{"formula": "Ti(CH3)Cp2 adsorbed on Si-terminated C49-TiSi2(021) (axes a < c < b)", "xc": "rev-vdW-DF2", "remark": "some starts fell apart, so it may be short-lived", "d_min(C–Si), adsorbate C to surface Si [Å]": 1.94, "d_min(C–Ti), adsorbate C to surface Ti [Å]": 2.67, "d_min(H–Ti), adsorbate H to surface Ti [Å]": 2.11, "r_max(Ti–C), adsorbate-internal bonds [Å]": 2.51, "longest carbon-carbon bond length in the adsorbate [Å]": 1.43}
{"formula": "cyclo[CH(SiI3)CHCHCHCH] adsorbed on Si-terminated PtSi(011) (axes b < a < c)", "xc": "rev-vdW-DF2", "d_min(C–Si), adsorbate C to surface Si [Å]": 1.95, "r_max(I–Si), adsorbate-internal bonds [Å]": 2.47, "silicon–carbon bond length in the adsorbate [Å]": 1.89, "longest carbon-carbon bond length in the adsorbate [Å]": 1.56}